{"compound": "Sc(Me-amd) adsorbed on Sc/Si-terminated ScSi(010) (axes c < a < b)", "system": "Me-amd: N,N'-dimethylacetamidinate", "method": "rev-vdW-DF2", "remark": "the program warned about an electronic state", "nearest surface Si distance from adsorbate Sc [angstrom]": 2.65, "minimum Sc(ads)-Sc(surf) bond distance [angstrom]": 3.29, "nearest surface Sc distance from adsorbate N [angstrom]": 2.13, "Sc–N bond distance in the adsorbate [angstrom]": 2.24, "longest C–N bond in the adsorbed species [angstrom]": 1.47, "Sc–C bond distance in the adsorbate [angstrom]": 2.18}